Calculated properties

Q: What does ωB97X-D3(BJ) give for gaseous Rh(cod) (name: (1,5-cyclooctadiene)rhodium)?
A: The shortest Rh-C distance (center to ligand) is 2.114 Å and the longest Rh-C distance (center to ligand) is 2.123 Å.

Q: What does ωB97X-D3(BJ) give for gaseous RhCp(PMe3) (name: (cyclopentadienyl)(trimethylphosphine)rhodium) (remark: a ground state's spin is unsure)?
A: The shortest Rh-C distance (center to ligand) is 2.264 Å, the longest Rh-C distance (center to ligand) is 2.322 Å, the Rh-P distance is 2.259 Å and the Cp-Rh-P angle is 137 degrees.

Q: What does ωB97X-D3(BJ) give for gaseous Rh(C4H6) (name: (butadiene)rhodium)?
A: The shortest Rh-C distance (center to ligand) is 2.096 Å and the longest Rh-C distance (center to ligand) is 2.214 Å.

Q: What does ωB97X-D3(BJ) give for gaseous Rh(EtCp)(C2H4)⁻ (doublet, anion of: (ethylcyclopentadienyl)(ethylene)rhodium)?
A: The shortest Rh-C distance (center to ligand) is 2.072 Å, the longest Rh-C distance (center to ligand) is 2.327 Å and the C2H4-Rh-EtCp angle is 161 degrees.

Q: What does ωB97X-D3(BJ) give for gaseous Rh(EtCp)⁻ (quartet, anion of: (ethylcyclopentadienyl)rhodium)?
A: The shortest Rh-C distance (center to ligand) is 2.315 Å and the longest Rh-C distance (center to ligand) is 2.331 Å.

Task: estimate the PBE0-D3(BJ) result for gaseous Rh(CH2CHCH2)(CO)2.
Answer: shortest Rh-C distance (centre to ligand) 1.874 Å, longest Rh-C distance (centre to ligand) 2.178 Å, intrinsic atomic orbital charge on the central Rh 0.37 e and Bader charge on the central Rh 0.41 e

Q: What does PBE0-D3(BJ) give for gaseous RhCp(CO)(NCMe) (NCMe: acetonitrile)?
A: The shortest Rh-C distance (centre to ligand) is 1.819 Å, the longest Rh-C distance (centre to ligand) is 2.300 Å, the Rh-N distance (centre to ligand) is 1.976 Å, the intrinsic atomic orbital charge on the central Rh is 0.52 e and the Bader charge on the central Rh is 0.51 e.

Task: estimate the ωB97X-D3(BJ) result for gaseous Rh(allyl)(CO)2⁻ (doublet, anion of: (allyl)dicarbonylrhodium).
Answer: shortest Rh-C distance (center to ligand) 1.873 Å, longest Rh-C distance (center to ligand) 2.275 Å, C-Rh-C angle 100 degrees, smallest C-Rh-allyl angle 127 degrees and largest C-Rh-allyl angle 133 degrees

Q: What does ωB97X-D3(BJ) give for gaseous Rh(CO)3(NO)⁺ (doublet, cation of: tricarbonyl(nitrosyl)rhodium)?
A: The shortest Rh-C distance (center to ligand) is 1.919 Å, the longest Rh-C distance (center to ligand) is 1.981 Å, the Rh-N distance is 2.059 Å, the smallest C-Rh-C angle is 89 degrees, the largest C-Rh-C angle is 177 degrees and the smallest C-Rh-N angle is 91 degrees.

Task: estimate the ωB97X-D3(BJ) result for gaseous Rh(MeCp)2⁻ (triplet, anion of: bis(methylcyclopentadienyl)rhodium) (remark: a ground state's spin is unsure).
Answer: shortest Rh-C distance (center to ligand) 2.290 Å, longest Rh-C distance (center to ligand) 2.573 Å and MeCp-Rh-MeCp angle 179 degrees

Q: What does ωB97X-D3(BJ) give for gaseous Rh(allyl)(CO)3⁻ (doublet, rearranged, anion of: (allyl)tricarbonylrhodium)?
A: The shortest Rh-C distance is 1.894 Å.

Q: What does PBE0-D3(BJ) give for gaseous Rh(C2H4)2Cp?
A: The shortest Rh-C distance (centre to ligand) is 2.105 Å, the longest Rh-C distance (centre to ligand) is 2.272 Å, the intrinsic atomic orbital charge on the central Rh is 0.76 e and the Bader charge on the central Rh is 0.51 e.